DFT results

the reaction Mo((CH3)3CN)2(N(CH3)2)2(g) + 24 N2O(g) → Mo(s) + 12 CO2(g) + 15 H2(g) + 26 N2(g) by rev-vdW-DF2 (remark: this method missed its lab check, putting depositions too far uphill) → ΔE$_{el}$ for the reaction -48.20 eV, free energy change of the reaction at 200 °C, 1 bar of each gas -70.31 eV, free energy change of the reaction at 300 °C, 1 bar of each gas -74.07 eV, free energy change of the reaction at 400 °C, 1 bar of each gas -77.90 eV